When GaAl2NAs2 (space group Imm2) is calculated with PET-OMAD-S (machine-learned potential), the volume is 18.1 Å3/atom.